{"formula": "InGa₂SbAs₂", "sg": "P3m1", "case": "neutral Ga-on-As antisite defect (next to 3 Ga and 1 In), 24-atom cell, from the pure elements", "xc": "MACE-MPA-0 (machine-learned potential)", "E_form [eV]": 0.86}
{"formula": "Ge₃Si₄", "sg": "P1", "case": "neutral Si vacancy defect (site 2 of 8), 28-atom cell, Si-rich", "xc": "DFT-PBE", "E_form [eV]": 2.55}
{"formula": "hexagonal-diamond Ge", "sg": "P6₃/mmc", "case": "neutral Ge interstitial, 48-atom cell, from the pure elements", "xc": "WC", "remark": "doubtful: it includes the strain energy of another functional's geometry", "E_form [eV]": 2.80}
{"formula": "K2TaNbO6", "sg": "Fm-3m", "case": "neutral Ta-on-Nb antisite, 40-atom cell, from the pure elements", "xc": "DFT-PBEsol", "E_form [eV]": -0.61}
{"formula": "Ga₃AsSb₂", "sg": "P3m1", "case": "neutral Sb vacancy defect (site 1 of 2), 24-atom cell, from the pure elements", "xc": "PET-OMat-S (machine-learned potential)", "E_form [eV]": 2.42}
{"formula": "Sn₄GeSi₇", "sg": "Pm", "case": "neutral H interstitial, 24-atom cell, from the pure elements", "xc": "PET-OMat-S (machine-learned potential)", "E_form [eV]": 1.08}
{"formula": "GeSi₂", "sg": "P3m1", "case": "neutral Ge vacancy defect (next to 4 Ge), 48-atom cell, Ge-rich", "xc": "DFT (r2SCAN)", "remark": "doubtful: it includes the strain energy of another functional's geometry", "E_form [eV]": 2.73}
{"formula": "ordered Ta₀.₅Nb₀.₅Co₂", "sg": "F-43m", "case": "neutral Co-on-Nb antisite defect, 24-atom cell, from the pure elements", "xc": "AM05", "remark": "doubtful: it includes the strain energy of another functional's geometry", "E_form [eV]": 0.76}
{"formula": "HfZrN2", "sg": "P4/mmm", "case": "neutral Hf vacancy, under +1% of biaxial strain in the (001) plane, 32-atom cell, from the pure elements", "xc": "MACE-MPA-0 (machine-learned potential)", "E_form [eV]": 2.33}
{"formula": "HfZr₂TiO₈", "sg": "Pm", "case": "neutral Zr vacancy defect (site 2 of 2), 24-atom cell, from the pure elements", "xc": "SevenNet-l3i5 (machine-learned potential)", "E_form [eV]": 15.08}
{"formula": "MoTaS2Se2", "sg": "P-6m2", "case": "neutral Se-on-S antisite, 24-atom cell, from the pure elements", "xc": "DFT-PBE", "remark": "doubtful: it includes the strain energy of another functional's geometry", "E_form [eV]": 0.60}
{"formula": "ordered InP₀.₅Sb₀.₅", "sg": "P3m1", "case": "neutral P-on-Sb antisite defect, 36-atom cell, from the pure elements", "xc": "DFT (LDA)", "remark": "doubtful: it includes the strain energy of another functional's geometry", "E_form [eV]": -0.22}
{"formula": "CsRbNi₂Cl₆", "sg": "P-6m2", "case": "neutral F interstitial, 30-atom cell, from the pure elements", "xc": "DFT-PBE", "E_form [eV]": -0.76}
{"formula": "HfWCN", "sg": "P3m1", "case": "neutral H interstitial, 36-atom cell, from the pure elements", "xc": "DFT (r2SCAN)", "E_form [eV]": -0.47}
{"formula": "ScInSiGeO₇", "sg": "P1", "case": "neutral Ge interstitial, 33-atom cell, from the pure elements", "xc": "PET-OMat-S (machine-learned potential)", "E_form [eV]": 3.66}
{"formula": "cubic Laves phase HfZn₂", "case": "neutral Hf vacancy defect, 24-atom cell, Zn-rich", "xc": "DFT (r2SCAN)", "E_form [eV]": 0.77}
{"formula": "ordered GaP₀.₂₅As₀.₇₅", "sg": "Amm2", "case": "neutral P-on-Ga antisite defect (next to 4 As), under -1.5% of biaxial strain in the (001) plane, 48-atom cell, from the pure elements", "xc": "DFT-PBEsol", "remark": "doubtful", "E_form [eV]": 2.42}
{"formula": "ordered Hf₀.₇₅Zr₀.₂₅O₂", "sg": "Amm2", "case": "neutral Hf interstitial, 24-atom cell, from the pure elements", "xc": "DFT-PBE", "remark": "doubtful", "E_form [eV]": 4.85}
{"formula": "ordered Hg₀.₅Mg₀.₅S", "sg": "P3m1", "case": "neutral S vacancy defect (next to 3 Hg and 1 Mg), 36-atom cell, from the pure elements", "xc": "DFT-PBEsol", "remark": "doubtful: it includes the strain energy of another functional's geometry", "E_form [eV]": 1.88}
{"formula": "rutile-type NiF₂", "case": "neutral Ni vacancy defect, 24-atom cell, Ni-rich", "xc": "DFT-PBEsol", "remark": "doubtful", "E_form [eV]": 2.42}
{"formula": "NbTi₃Si₄", "sg": "Pmmm", "case": "neutral Si vacancy defect (site 2 of 2), under -1.2% of biaxial strain in the (001) plane (on the ordered crystal's own axes), 32-atom cell, from the pure elements", "xc": "DFT-PBE", "remark": "doubtful: it includes the strain energy of another functional's geometry", "E_form [eV]": 1.78}
{"formula": "GaP", "sg": "R-3m", "case": "neutral Li interstitial, 28-atom cell, Ga-rich", "xc": "PET-OMat-S (machine-learned potential)", "E_form [eV]": -0.10}
{"formula": "NbWS₂Te₂", "sg": "P-6m2", "case": "neutral S vacancy defect, 24-atom cell, from the pure elements", "xc": "rev-vdW-DF2", "remark": "doubtful: it includes the strain energy of another functional's geometry", "E_form [eV]": 3.20}
{"formula": "antifluorite Mg2Sn", "sg": "Fm-3m", "case": "neutral Sn-on-Mg antisite, 24-atom cell, Sn-rich", "xc": "PET-OMat-S (machine-learned potential)", "E_form [eV]": 0.65}
{"formula": "ordered Sn₀.₃₇₅Si₀.₁₂₅Ge₀.₅", "sg": "Cm", "case": "neutral O interstitial, under -0.5% of biaxial strain in the (11-20) plane (on the ordered crystal's own axes), 32-atom cell, from the pure elements", "xc": "DFT (LDA)", "remark": "doubtful: it includes the strain energy of another functional's geometry", "E_form [eV]": -3.10}
{"formula": "PtPdTe₄", "sg": "P2/m", "case": "neutral Pt interstitial, 24-atom cell, from the pure elements", "xc": "DFT-PBE", "remark": "doubtful: it includes the strain energy of another functional's geometry", "E_form [eV]": 0.89}
{"formula": "ordered Sc₀.₅In₀.₅N", "sg": "P4/mmm", "case": "neutral N vacancy defect (next to 4 In and 2 Sc), 32-atom cell, from the pure elements", "xc": "DFT (r2SCAN)", "E_form [eV]": 2.40}
{"formula": "InScZnO₄", "sg": "R3m", "case": "neutral F interstitial, 28-atom cell, from the pure elements", "xc": "DFT (r2SCAN)", "E_form [eV]": -0.99}
{"formula": "Mg₆SnAs", "sg": "Amm2", "case": "neutral Mg vacancy defect (next to 10 Mg and 2 Sn), 32-atom cell, from the pure elements", "xc": "DFT-PBEsol", "E_form [eV]": 0.35}
{"formula": "LiAg₂Cd", "sg": "Fm-3m", "case": "neutral Ag-on-Cd antisite defect, 32-atom cell, from the pure elements", "xc": "SevenNet-0 (machine-learned potential)", "E_form [eV]": 0.23}
{"formula": "TlVC₂", "sg": "R3m", "case": "neutral Tl interstitial, 28-atom cell, from the pure elements", "xc": "BLYP", "remark": "doubtful: it includes the strain energy of another functional's geometry", "E_form [eV]": 3.56}
{"formula": "Al₃PAsSb", "sg": "P3m1", "case": "neutral O interstitial, 24-atom cell, from the pure elements", "xc": "MACE-MPA-0 (machine-learned potential)", "E_form [eV]": -2.46}